HSE06 with spin–orbit coupling predicts that hole carriers in In<sub>2</sub>Se<sub>3</sub> (diindium triselenide) (Imm2, No. 44) has a Seebeck coefficient α for a doping density of 1e+18/cm³ at 900 K of 666 uV/K, a Seebeck coefficient α for a doping density of 1e+19/cm³ at 900 K of 478 uV/K, a Seebeck coefficient α for a doping density of 1e+20/cm³ at 900 K of 281 uV/K and a Seebeck coefficient α for a doping density of 1e+21/cm³ at 900 K of 95 uV/K.
HSE06 with spin–orbit coupling predicts that electrons in BaSrMgP2 (Cmc21) has a Seebeck coefficient α for a doping density of 1e+18/cm³ at 900 K of -626 uV/K, a Seebeck coefficient α for a doping density of 1e+19/cm³ at 900 K of -429 uV/K, a Seebeck coefficient α for a doping density of 1e+20/cm³ at 900 K of -247 uV/K and a Seebeck coefficient α for a doping density of 1e+21/cm³ at 900 K of -112 uV/K.